Calculated properties

Crystal, Case, Method, Remark, "Core-level Cl 2p3/2 binding-energy shift (relative to Cl bonded to Mo in gaseous MoOCl4, after adding the adsorbate-free surface's work function) [eV]"
bare W(110), "Cl atom (in Cl2Mo; bonded to Mo, and to W of the surface; one of 2 alike) of reacted MoOCl4 (split into Cl2Mo (on W), O (on W) and 2 × Cl (on W)), coverage 0.88 per nm²", RPBE ΔSCF on r²SCAN+rVV10 geometries, not checked against measurements; other products may be lower, -2.00